According to rVV10, a 2D sheet of Ag1 S2 in Fmmm (1-layer-thick film) has a VBM depth below vacuum of 5.7 eV.

At the HSE level, a (001) slab of Ir1 P1 Te1 in P213 (t_film = 12.0 Å) shows a VBM depth below vacuum of 5.3 eV.

At the HISS level, the (010) surface of Si2GeSn in Fmm2 (14.5 Å film, hydrogen-capped) shows a VBM depth below vacuum of 4.7 eV.

According to HISS+SOC, a (100) slab of alpha-Na2UO4 (t_film = 8.5 Å) has a VBM depth below vacuum of 7.2 eV.

At the rMGGAC level, the (100) surface of AcHO2 in P21 (8.5 Å film) shows a VBM depth below vacuum of 4.6 eV.

According to GGA-PBEsol, the (100) surface of Tl5BiTe4 in C2/m (9.6 Å film) has a VBM depth below vacuum of 3.8 eV.

At the HISS level, a (010) slab of Al1 As2 Ga2 N1 in Cm (t_film = 5.6 Å) shows a VBM depth below vacuum of 5.9 eV.

According to rVV10, a 2D sheet of Au1 H1 S1 in Aem2 (1-layer-thick film) has a VBM depth below vacuum of 4.8 eV.

According to r2SCAN+rVV10, the (11-20) surface of SnGeSiO6 in P312 (9.6 Å film) has a VBM depth below vacuum of 8.1 eV.

According to r²SCAN, a (010) slab of N2 O1 Zr2 in C2/m (t_film = 4.3 Å) has a VBM depth below vacuum of 4.9 eV.

At the HSE level, a (11-20) slab of Mg1 S4 Te1 Zn4 in R3m (t_film = 3.9 Å) shows a VBM depth below vacuum of 6.6 eV.

At the r²SCAN level, the (100) surface of avogadrite (KBF4) in Pnma (8.6 Å film) shows a VBM depth below vacuum of 8.8 eV.

At the HSE level, the (100) surface of Rb3NiO2 in P42/mnm (9.3 Å film) shows a VBM depth below vacuum of 2.0 eV.

At the HSE level, a (11-20) slab of Cd2 Hg2 S1 Te3 in R3m (t_film = 9.0 Å) shows a VBM depth below vacuum of 5.7 eV.

According to HSE, the (100) surface of Ga2BAs3 in I-4m2 (7.5 Å film) has a VBM depth below vacuum of 5.0 eV.

At the GGA-PBEsol level, a (11-20) slab of As1 Au1 Sr1 in P63/mmc (t_film = 4.5 Å) shows a VBM depth below vacuum of 3.8 eV.

At the r²SCAN level, a (100) slab of Pb2 S3 Sn1 in Pmmn (t_film = 12.4 Å) shows a VBM depth below vacuum of 4.5 eV.

According to r²SCAN, a (010) slab of Fe2 O7 P2 in C2/m (t_film = 12.0 Å) has a VBM depth below vacuum of 4.0 eV.

According to GGA-PBEsol, a (100) film of RbCaSb (about 11 Å thick, with Ba for the outermost Ca) has a VBM depth below vacuum of 2.5 eV.

At the rVV10 level, a 2D sheet of Ga6 S1 Se1 Te4 in Cm (1-layer-thick film) (remark: doubtful) shows a VBM depth below vacuum of 5.5 eV.

According to AM05, a (110) slab of Ba1 Cr1 O4 in I41/amd (t_film = 11.1 Å) has a VBM depth below vacuum of 6.4 eV.

At the GGA-PBEsol level, the (11-20) surface of CsYbS2 in R-3m (5.9 Å film) (remark: 4f levels left out) shows a VBM depth below vacuum of 3.9 eV.

According to sX-LDA, a 2D sheet of Mo2 S3 Te1 in Pmc21 (number of layers: 2) (remark: doubtful) has a VBM depth below vacuum of 6.4 eV.

At the r²SCAN level, the (11-20) surface of InAl3As3Sb in P3m1 (10.4 Å film) shows a VBM depth below vacuum of 5.2 eV.